With PBEsol on HSE06 geometries, we obtain for Sn on Zr's site in monoclinic ZrO2 [P21/c] (charge -1, spin 1/2, about C1 symmetry, nucleus: Zr with 7 O at 2.07 to 2.27 Å, 3.52 Å from the atom with the most spin) (remark: this charge is never the stable one) a quadrupole interaction constant eQV_zz/h for zirconium-91 of -20.8 MHz and a ∫(ρ↑ − ρ↓) dV over the atom's Voronoi cell of 0.019 electrons.